Calculated properties

Task: estimate the r2SCAN meta-GGA result for Ga-doped diamond (Fd-3m) with [Ga] = 1.4×10²¹ cm⁻³ (0.781 at.% on C sites) (neutral dopants on a regular lattice, r2SCAN cell of the dopant-free crystal, SOC off) (remark: not checked against measurements; its carriers are neither clearly free nor bound).
Answer: mag. moment/dopant 0.61 μ_B, local magnetic moment of Ga 0.09 μ_B and moment carried by the atoms neighbouring gallium 0.18 μ_B

Q: What does TASK on r2SCAN+rVV10 geometries give for Re-substituted 2H-MoTe2 (P63/mmc, 3.12% of Mo replaced, N_Re = 4.1×10²⁰ cm⁻³) (bulk vdW solid, neutral dopant array, undoped-host lattice parameters from r2SCAN+rVV10, site point group mm2, SOC off) (remark: not checked against measurements; another form is close in energy, and other methods may prefer it)?
A: The mag. moment/dopant is 1 μ_B, the local magnetic moment of Re is 0.60 μ_B and the moment carried by the atoms neighbouring rhenium is -0.06 μ_B.